Calculated properties

Li<sub>2</sub>O<sub>3</sub>Re [R-3c, no. 167] by DFT (r2SCAN) => mean Bader charge (Li) 0.89 e, mean Bader charge (Re) 2.17 e, mean Bader charge (O) -1.32 e
Lu2Ge2O7 [P41212] by DFT (r2SCAN) => electrons per atom (filled shells, Ge 4p) 1.0, band centre from the valence band top (filled shells, Ge 4p) -3.73 eV, electrons per atom (filled shells, O 2p) 5.0, band centre from the valence band top (filled shells, O 2p) -2.03 eV
PbPdF5 [C2/c] by r2SCAN shifted to the HSE06 gap => refractive index at long wavelengths 2.03, electronic permittivity 4.10, refractive index at 589 nm 2.22, birefringence at long wavelengths 0.537, birefringence at 589 nm 0.919, onset of direct absorption at 1 per μm 3.09 eV
IrLa<sub>2</sub>Ni<sub>3</sub>Sb<sub>4</sub> [P-4m2, no. 115] by DFT (r2SCAN) => density 9.10 g/cm³
InNa<sub>2</sub>O<sub>4</sub>Y [P2/m, no. 10] by DFT (r2SCAN) => energy of formation -2.43 eV/atom
BaN<sub>3</sub>W [P1, no. 1] by DFT (r2SCAN) => energy of formation -0.79 eV/atom
PbSnAt4 [P2/m] by r2SCAN+rVV10 => nearest neighbours (Sn–At) 3.27 Å, nearest neighbours (Pb–At) 3.31 Å
Lu<sub>3</sub>Os [Pnma, no. 62] by DFT (r2SCAN) => bulk modulus 78 GPa